Calculated properties

(11-20)-oriented O₁₈Sc₆Sr₇Ti surface (space group R-3) by r²SCAN -> γ_surf 1.17 J m⁻²
RbTlI2Br2 (space group C2/c) by HSE06 -> volume per atom 46.8 Å3/atom
Ga3WN5 (space group P21) by r²SCAN -> calculated band gap Eg 2.66 eV
BaMn₄O₁₂ (space group Im-3m), double counting: fixed, bands: pbesol, kelvin: 600 by PBEsol+DMFT at 600 K with a fixed double counting -> minimum of the magnetic-ion character at the VBM and at the CBM (DMFT, 0 if gapless or if the gap is set by a wide band) 0.00 %, mean persistent Mn moment (DMFT) 0.90 Bohr magnetons
BaCrHfO₆ (space group P1) by r²SCAN -> volumetric mass density 5.85 g/cc, decomposition energy (negative if stable) 91 meV/atom, cohesion energy 6.11 eV atom⁻¹
(010)-oriented CuH₉In₄O₁₂ surface (space group P1) by r²SCAN+rVV10 -> γ_surf 0.92 J m⁻²
Ca₄PbTe₅ (space group I4/m) by r²SCAN+rVV10 -> magnetic moment per atom 0.00 μ_B/atom
TbH3 (space group P213) by r²SCAN (remark: 4f moments left out) -> magnetic moment per atom 0.00 μ_B/atom
F₂NNb (space group P2₁/c) by r²SCAN+rVV10 -> E_form -2.47 eV atom⁻¹
CrGaMoTe₄ (space group R3m) by r²SCAN+rVV10 -> volumetric mass density 6.69 g/cc, decomposition energy (negative if stable) 70 meV/atom, cohesion energy 3.57 eV atom⁻¹, electronic DOS g(EF) 0.28 per eV per atom
Hf5Ni7Cu5Al3 (space group R3m) by PBEsol -> E_form -0.43 eV atom⁻¹
PdC (space group Cmmm) by r²SCAN+rVV10 -> volume per atom 15.4 Å3/atom
(20-21)-oriented Fe₈Nb₃Zr surface (space group P3m1) by PBEsol -> γ_surf 3.05 J m⁻²
CuSc2Te2F4 (space group C2/m) by r²SCAN+rVV10 -> volumetric mass density 4.45 g/cc, decomposition energy (negative if stable) 48 meV/atom, electronic DOS g(EF) 0.19 per eV per atom
BaS₆Sb₂Sn (space group P2₁/c) by r²SCAN+rVV10 -> volumetric mass density 4.52 g/cc, decomposition energy (negative if stable) 15 meV/atom, cohesion energy 3.83 eV atom⁻¹
Bi₂CuInO₆ (space group C2/m) by r²SCAN+rVV10 -> E_form -1.26 eV atom⁻¹
La₂MgPtSe₅ (space group P2₁/c) by r²SCAN+rVV10 -> E_form -1.59 eV atom⁻¹
Mn3AlSi2 (space group P4mm) by r²SCAN -> E_form -0.24 eV atom⁻¹
AgAsMoS (space group P6₃mc) by HSE06 -> calculated band gap Eg 0.65 eV
Co₃FeNi₄Si₄ (space group P6₃/mmc) by r²SCAN -> E_form -0.35 eV atom⁻¹
La₉Ni₅O₁₉ (space group Fmm2) by r²SCAN+U -> bulk modulus K 132 GPa
HfN₄Si₂ (space group Cc) by r²SCAN -> E_form -1.36 eV atom⁻¹
F₉Mn₂Na₉O₃Zn (space group R3m) by r²SCAN+U -> calculated smallest direct gap 1.37 eV
Sr4Sb2O9 (space group P21/c) by r²SCAN -> volumetric mass density 5.70 g/cc, decomposition energy (negative if stable) 18 meV/atom, cohesion energy 5.04 eV atom⁻¹